- hexagonal Zr<sub>2</sub>CoAs<sub>2</sub> in P6<sub>3</sub>/mmc: PBEsol Debye temperature Θ<sub>D</sub> from the average sound velocity 396.4 K